DFT results

When CuAg3N4C4O4 in P-1 is calculated with rev-vdW-DF2, the volume per atom is 15.1 Å3/atom.

We ran r2SCAN+SOC on Ag1 Cu2 Mg1 in I4/mmm and found that its volume per atom is 14.4 Å3/atom.

When ilmenite-type ZnSnO$_{3}$ in R$\bar{3}$ is calculated with SevenNet-l3i5 (machine-learned potential), the volume per atom is 11.9 Å3/atom.

We ran HSE06 hybrid DFT on Al2 Ca1 Te4 in P4/nbm and found that its volume per atom is 31.6 Å3/atom.

We ran HSE06 hybrid DFT on Al1 As2 Ga3 In1 P3 in Cm and found that its volume per atom is 22.4 Å3/atom.

We ran r2SCAN meta-GGA on MgCd2Y3Cu3 in Amm2 and found that its volume per atom is 20.8 Å3/atom.

When Ge1 Se6 Sn5 in C2/m is calculated with MACE-MPA-0 (machine-learned potential), the volume per atom is 26.8 Å3/atom.

When As1 In3 P2 in Cc is calculated with DFT (PBEsol), the volume per atom is 26.2 Å3/atom.